Simulation summary

r2SCAN meta-GGA run on monoclinic Rh3Pt4Zn2 in C2/m finished: bulk modulus under hydrostatic loading = 230 GPa
r²SCAN+rVV10 run on rhombohedral Mo2Sb2O11 in R-3m finished: bulk modulus under hydrostatic loading = 37.4 GPa
r2SCAN meta-GGA run on tetragonal W3Mo4Cr in P4/mmm finished: bulk modulus under hydrostatic loading = 261 GPa
r2SCAN meta-GGA run on hexagonal V4NiGaC2 in P-6m2 finished: bulk modulus under hydrostatic loading = 208 GPa
r2SCAN meta-GGA run on monoclinic La5Y7 in C2/m finished: bulk modulus under hydrostatic loading = 31.6 GPa
r2SCAN meta-GGA run on monoclinic Ag2Mo2O5(SeO3)2 in C2/c finished: bulk modulus under hydrostatic loading = 47.1 GPa
r²SCAN+rVV10 run on GaPSe2S2 in P222 finished: bulk modulus under hydrostatic loading = 11.5 GPa
r2SCAN meta-GGA run on tetragonal YHfSn in P4/nmm finished: bulk modulus under hydrostatic loading = 82.0 GPa
r²SCAN+rVV10 run on C6H5AlO6P2 in P21/c finished: bulk modulus under hydrostatic loading = 26.5 GPa
r2SCAN meta-GGA run on hexagonal CeRu3Si2 in P6/mmm finished: bulk modulus under hydrostatic loading = 181 GPa
r2SCAN meta-GGA run on cubic V23C6 in Fm-3m finished: bulk modulus under hydrostatic loading = 240 GPa
r2SCAN meta-GGA run on monoclinic dititanium trisulfide (Ti2S3) in Cc finished: bulk modulus under hydrostatic loading = 81.0 GPa
r2SCAN meta-GGA run on rhombohedral silver(I) orthoborate (Ag3BO3) in R-3c finished: bulk modulus under hydrostatic loading = 55.0 GPa
r2SCAN meta-GGA run on orthorhombic KP4N7 in Pnma finished: bulk modulus under hydrostatic loading = 127 GPa
r2SCAN meta-GGA run on Ca5V3O12Cl in P63/m finished: bulk modulus under hydrostatic loading = 71.8 GPa
r²SCAN+rVV10 run on tetragonal C14H12O8Zn2 in I4_1/a finished: bulk modulus under hydrostatic loading = 27.8 GPa